Computed values

BaSr2I6 (C2/m, #12) by r2SCAN+rVV10 => DOS effective mass m*_DOS (holes) 1.0 m0, 300 K effective density of valence-band states NV 2.7e+19 cm^-3, valence-band separation Ev1 − Ev2 0.27 eV
Na2TlCl3 (Pmc2_1, #26) by r2SCAN+rVV10 => Tl 6s electron count per atom (filled states) 1.9, DOS-weighted average of E − E_VBM over occupied Tl 6s states -3.22 eV, Tl 6p electron count per atom (filled states) 0.8, Cl 3p electron count per atom (filled states) 5.6, DOS-weighted average of E − E_VBM over occupied Cl 3p states -1.81 eV
CaLa12Ni6 (Im-3, #204) by DFT-r2SCAN => La 5d electron count per atom (filled states) 2.3, mean energy of the filled lanthanum 5d states measured from the Fermi level -1.44 eV, La 4f electron count per atom (filled states) 0.1, mean energy of the filled lanthanum 4f states measured from the Fermi level -1.42 eV, Ni 3d electron count per atom (filled states) 8.8, mean energy of the filled nickel 3d states measured from the Fermi level -2.11 eV
SrCaIrGa (R3m, #160) by r2SCAN+rVV10 => density of states at the Fermi energy 0.64 per eV per atom